Computed values

formula	space group	functional	magnetization M [μ_B/atom]
tetragonal Br2 Ca3 Si1	I4/mmm	r²SCAN+rVV10	0.0